First-principles data

baddeleyite-type hafnium oxide, interstitial nickel, total magnetic moment 1 μB for q = +3 and 0 μB for q = +2; r2SCAN; ΔQ in the one-dimensional configuration coordinate diagram (+3/+2) 2.59 amu^½ Å; largest shift in atomic position between the relaxed +3 and +2 charge states 0.24 Å